DFT results

gaseous Se(NEtMe)(OH)⁻, doublet, anion of: (ethylmethylamido)(hydroxo)selenium; ωB97X-D3(BJ); d(Se–N): 1.984 Å; d(Se–O): 2.093 Å; angle subtended at Se by N and O: 152 degrees